Simulation summary

We ran r²SCAN on C in an interstitial position in 2H-AlN (defect charge of -2) and found that its shortest C–N interatomic distance is 1.54 angstrom, its bond-stretching force constant k between C and its nearest N neighbor is 18.8 eV/Å², its shortest C–Al interatomic distance is 1.80 angstrom, its bond-stretching force constant k between C and its nearest Al neighbor is 22.2 eV/Å², its interatomic distance r(C–Al) to the 2nd through 3rd closest Al atoms is 1.92 angstrom and its bond-stretching force constant between carbon and each of its 2nd to 3rd closest aluminum atoms is 10.7 eV/Å².